Task: estimate the r2SCAN+rVV10 result for the reaction SiH2Cl2(g) → SiH2Cl* + Cl* (dissociative adsorption) at the two atoms of one dimer (bare Si and bare Si) on otherwise bromine-terminated Si(001) 2x1 surface (surface supercell of 2.36 nm²).
Answer: zero-point correction to the activation barrier (from the adsorbed state) -0.02 eV, zero-point correction to the transition-state energy (relative to the separated reactants) 0.00 eV, zero-point correction to the adsorption energy before reaction 0.02 eV and zero-point correction to the reaction energy (from the separated reactants to the product) 0.04 eV

Q: What does r2SCAN+rVV10 give for the etch step *CoBr + *Br → CoBr2(g) (the Co is an adatom, and takes Br from the terrace) on Co(0001) with 1.2 Br/nm² on the terrace (cell area 0.84 nm²) (remark: the saddle may be that of another motion)?
A: The zero-point correction to the activation barrier is -0.02 eV.

Q: What does r2SCAN+rVV10 give for the reaction P (adatom) + Ge (top layer) → P (top layer) + Ge (adatom) (an adatom's exchange into the top layer) on clean Si(001)-2×1, with its top layer of Ge (2.36 nm² cell)?
A: The zero-point correction to the activation barrier is -0.02 eV and the zero-point correction to the reaction energy is 0.00 eV.

Q: What does r2SCAN+rVV10 give for the etch step (*O)3Si(OH) + HF(g) + HF(g) → (*O)3SiF + HF(g) + H2O(g) (HF replacing OH, with a second HF as the proton's relay) on amorphous SiO2 surface bearing 1.4 free OH groups per square nanometer (reacting Si initially has O nearest neighbors at 1.62, 1.63, 1.65 and 1.66 Å and loses its bond to the one at 1.62 Å, 1.45 nm² cell) (remark: one patch of a glass that a learned potential made; one site of one small amorphous model; the surface is metastable, as it has a lower form)?
A: The zero-point correction to the activation barrier (from the adsorbed state) is 0.05 eV, the zero-point correction to the transition-state energy (relative to the separated reactants) is 0.19 eV, the zero-point correction to the co-adsorption energy of both molecules before reaction is 0.15 eV and the zero-point correction to the reaction energy (from the separated reactants to the separated products) is 0.02 eV.

Task: estimate the r2SCAN+rVV10 result for the etch step *RuO + *O → RuO2(g) (the Ru is an adatom, and takes O from the terrace) on Ru(0001) with 4.0 O per nm² on its terrace (1.01 nm² cell).
Answer: zero-point correction to the activation barrier -0.03 eV

Task: estimate the r2SCAN+rVV10 result for the reaction N-H* + N-SiH3* → (N)2SiH2* + H2 (later ligand exchange; following N-H* + SiH3(NiPr2) → N-SiH3* + HNiPr2; the grafted Si is bonded to one NH of the surface) on β-Si3N4(0001) bearing 6.0 NH2 groups and 6.0 NH groups per nm² (surface supercell of 1.50 nm²).
Answer: zero-point correction to the activation barrier -0.04 eV and zero-point correction to the reaction energy (to the separated products) -0.20 eV

Task: estimate the r2SCAN+rVV10 result for the reaction SiHCl3(g) → SiCl3* + H* (dissociative adsorption) at the two atoms of one dimer (bare Ge and bare Ge) on otherwise hydrogen-terminated Ge(001) 2x1 surface (surface supercell of 2.56 nm²).
Answer: zero-point correction to the activation barrier (from the adsorbed state) -0.05 eV, zero-point correction to the transition-state energy (relative to the separated reactants) -0.04 eV, zero-point correction to the adsorption energy before reaction 0.01 eV and zero-point correction to the reaction energy (from the separated reactants to the product) 0.00 eV

Q: What does r2SCAN+rVV10 give for the ligand transfer O* + BBr3 → O-BBr2* + Br*, which hands Br to a top Mo atom (originally bonded to 6 O) on α-MoO3 (010), clean surface (cell area 1.29 nm²) (remark: its electronic state is in doubt; the slab may be too thin)?
A: The zero-point correction to the activation barrier (from the adsorbed state) is -0.01 eV and the zero-point correction to the adsorption energy before reaction is 0.02 eV.

Q: What does r2SCAN+rVV10 give for the reaction H* + H* → H2(g) (recombinative desorption) at two neighbouring top atoms (Sc-H and Ga-H) on GaN(0001):H (3/4 ML H, 1.05 nm² supercell)?
A: The zero-point correction to the activation barrier is -0.05 eV and the zero-point correction to the reaction energy (to the separated products) is -0.08 eV.

Task: estimate the r2SCAN+rVV10 result for the reaction CH3* + H* → CH2* + H2(g) (elimination from an adsorbed fragment; the group's H leaves with the other site's H, and its C atom bonds to that site) at two neighbouring top atoms (Si-CH3 and Si-H) on H-terminated 4H-SiC(0001) (except at the reaction site) (simulation cell of area 0.98 nm²).
Answer: zero-point correction to the activation barrier -0.17 eV and zero-point correction to the reaction energy (to the separated products) -0.25 eV

Q: What does r2SCAN+rVV10 give for the ligand transfer O* + CCl4 → O-CCl3* + Cl*, which hands Cl to a top Sn atom (originally bonded to 5 O) on bare (110) surface of rutile SnO2 (cell area 1.29 nm²) (remark: sensitive to the slab's thickness; the saddle covers only part of the step; the saddle may be that of another motion)?
A: The zero-point correction to the activation barrier (from the adsorbed state) is 0.00 eV and the zero-point correction to the transition-state energy (relative to the separated reactants) is 0.03 eV.

Task: estimate the r2SCAN+rVV10 result for the etch step *AgF + *F → AgF2(g) (the Ag is an adatom, and takes F from the terrace) on Ag(111) with 3.5 F/nm² on the terrace (cell area 1.15 nm²).
Answer: zero-point correction to the activation barrier -0.01 eV

Q: What does r2SCAN+rVV10 give for the ligand transfer F* + SiCl2(CH3)2 → Cl* + SiFCl(CH3)2, which hands Cl to the added Zr atom (originally bonded to 6 F) on β-ZrF4(100) plus one ZrF4 formula unit (cell area 1.54 nm²)?
A: The zero-point correction to the activation barrier (from the adsorbed state) is 0.00 eV, the zero-point correction to the transition-state energy (relative to the separated reactants) is 0.04 eV, the zero-point correction to the adsorption energy before reaction is 0.03 eV and the zero-point correction to the reaction energy (from the separated reactants to the separated products) is 0.01 eV.

Q: What does r2SCAN+rVV10 give for the reaction H* + H* → H2(g) (recombinative desorption) at the two atoms of one dimer (Ge-H and Ge-H) on H-covered Ge0.875Sn0.125(001)-2×1, strained to the lattice of Ge (−1.9%) (2.56 nm² cell) (remark: one random arrangement of the alloy)?
A: The zero-point correction to the activation barrier is -0.12 eV and the zero-point correction to the reaction energy (to the separated products) is -0.13 eV.

Q: What does r2SCAN+rVV10 give for the etch step CH2F2(g) → CH2F (on 1 O) + F (on 1 Zr) (CH2F2 breaking its C-F bond) on bare (-111) surface of monoclinic ZrO2 (in-plane cell area of 1.33 nm²)?
A: The zero-point correction to the activation barrier (from the adsorbed state) is -0.05 eV, the zero-point correction to the transition-state energy (relative to the separated reactants) is -0.01 eV, the zero-point correction to the adsorption energy before reaction is 0.05 eV and the zero-point correction to the reaction energy (from the separated reactants to the product) is 0.02 eV.

Q: What does r2SCAN+rVV10 give for the reaction PH3(g) → PH2* + H* (dissociative adsorption; PH2 goes to the Ge atom and H to the Sn atom) at the two atoms of one dimer (bare Ge and bare Sn) on otherwise H-covered Ge(001)-2×1 (2.56 nm² cell)?
A: The zero-point correction to the activation barrier (from the adsorbed state) is -0.12 eV, the zero-point correction to the transition-state energy (relative to the separated reactants) is -0.03 eV, the zero-point correction to the adsorption energy before reaction is 0.09 eV and the zero-point correction to the reaction energy (from the separated reactants to the product) is 0.01 eV.